Formula, Symmetry, Case, Method, Remark, E_f [eV]
AgNiTe2, R-3m, "neutral Ni interstitial, 28-atom cell, from the pure elements", PBEsol, -, -0.18
TaPd₆Al, P4/mmm, "neutral tantalum on the aluminum site, 32-atom simulation cell, with respect to the elemental phases", r²SCAN, -, 1.79
TiAgAl₂, P4mm, "neutral aluminum vacancy (next to 8 Al and 4 Ti), 32-atom simulation cell, with respect to the elemental phases", SG4, doubtful: it includes the strain energy of another functional's geometry, 1.78
Sc₅IrPt₄, P4/mmm, "neutral platinum vacancy (14-fold site), 40-atom simulation cell, with respect to the elemental phases", r2SCAN+D3(BJ), -, 2.60